amorphous HfO₂ surface with an OH density of 6.7 nm⁻², reaction O-[C4H12NSi]* + MoO2Cl2 → O-MoO2Cl* + [C4H12NSi]Cl at a full inhibitor layer of bis(dimethylamino)dimethylsilane (bound by SiMe2(NMe2)2 + H* → SiC4H12N* + C2H7N; 1.7 per nm²), less one molecule per cell,, 1.19 nm² surface unit cell, gas-phase pressure of 10 Pa / transition-state theory on HSE06-D3(BJ)//r2SCAN+rVV10 (remark: not checked against measurements; one patch of a glass that a learned potential made; with estimated vibrations) / base-10 logarithm of the unimolecular rate constant from the adsorbed state in s⁻¹ at 400 °C: -2.0